Calculated properties

LiLuTe$_{2}$ (11$\bar{2}$0) in #164, 6.3 Å slab / r2SCAN / CBM depth below vacuum: 3.68 eV
RhAsTe, (001) film, about 12 Å thick / r2SCAN / CBM depth below vacuum: 4.67 eV
Sn2Se3 in Pnma, (001) surface, 14.3 Å film / HSE06 / CBM depth below vacuum: 4.53 eV
K$_{3}$NbSe$_{2}$Te$_{2}$ (110) in #42, 16.2 Å slab / PBEsol / CBM depth below vacuum: 3.78 eV
InGa$_{2}$P$_{2}$Sb (010) in #8, 8.2 Å slab / vdW-DF / CBM depth below vacuum: 3.80 eV
HgPb$_{2}$Br$_{4}$ (001) in #12, 21.7 Å slab / PBEsol / CBM depth below vacuum: 4.66 eV
MoTlOCl4, sheet / HSE06 / CBM depth below vacuum: 4.96 eV
YAlO$_{3}$, film with its surfaces parallel to the (010) planes, thickness: approx. 11 Å, indexing: ordered cell, substitution: S for outermost O / PBEsol / CBM depth below vacuum: 4.44 eV
Ga$_{2}$S$_{3}$ (010) in #8, 5.5 Å slab / HSEsol / CBM depth below vacuum: 4.04 eV
Cd$_{2}$SnO$_{4}$ (100) in #12, 10.0 Å slab / r²SCAN+rVV10 / CBM depth below vacuum: 5.19 eV
ZrSnS$_{4}$ in #31, free-standing 2D crystal, 1 layer thick / r²SCAN+SOC / CBM depth below vacuum: 6.26 eV
SrScCuTe$_{3}$ (010) in #11, 6.3 Å slab / HSE06 / CBM depth below vacuum: 3.51 eV
BiSbTe$_{2}$Se, neutral Te on the Se site ($\mathrm{Te_{Se}}$) (next to 3 Sb) in a sheet, 20-site supercell / PBE0@PBE (remark: doubtful) / CBM depth below vacuum: 4.03 eV
Ge$_{4}$SSe$_{2}$Te in #6, free-standing 2D crystal, 1 layer thick / rVV10 / CBM depth below vacuum: 3.56 eV
Al$_{2}$Si$_{2}$O$_{7}$ (010) in #12, 12.2 Å slab / HSE06 / CBM depth below vacuum: 2.28 eV
PdCl$_{2}$, neutral Pd vacancy ($\mathrm{V_{Pd}}$) in a sheet, 36-site supercell / PBEsol / CBM depth below vacuum: 6.15 eV